Simulation summary

r²SCAN run on Mo2As3 (C2/m) finished: enthalpy of formation = -0.30 eV atom⁻¹
r2SCAN+rVV10 run on BeHCl (Cmc2₁) finished: enthalpy of formation = -0.90 eV atom⁻¹
r²SCAN run on potassium chromium vanadium oxide K₃Cr₂VO₆ (C2/m) finished: enthalpy of formation = -2.18 eV atom⁻¹
r²SCAN run on BaPb2TeO8 (C2/m) finished: enthalpy of formation = -1.35 eV atom⁻¹
PBE run on Ho-Ni-Bi compound Ho₄Ni₃Bi₄ (P-43m) finished: enthalpy of formation = -0.69 eV atom⁻¹
r2SCAN+U run on CrGeO4 (Pmn21) finished: enthalpy of formation = -1.98 eV atom⁻¹
r²SCAN run on chromium plutonium sulfide CrPuS₃ (Pnma) finished: enthalpy of formation = -1.60 eV atom⁻¹
r²SCAN run on lithium yttrium aluminum oxide Li₂YAlO₄ (I-42m) finished: enthalpy of formation = -3.01 eV atom⁻¹